We ran LDA on rutile TiO2–GeO2 with (100) superlattice ordering (1 and 3 cation planes in turn, stress-free) (remark: not checked against measurements) and found that its relative energy vs. 0.25 rutile TiO2 + 0.75 rutile GeO2 is 5.0 meV per formula unit.